Simulation summary

Crystal	Symmetry	System	Functional	Result
CuWS₄	#13	under 4 GPa pressure	OFR2	theoretical band-gap energy 0.0 eV
TaMoCo₅Ni	#123	-	GGA-PBEsol	E_form -0.2 eV atom⁻¹
HgBe₂Te₃	#44	-	PET-OMAD-S (machine-learned potential)	cell volume per atom 26 A^3/atom
Au₂InBS₄	#82	-	r2SCAN meta-GGA	cell volume per atom 20 A^3/atom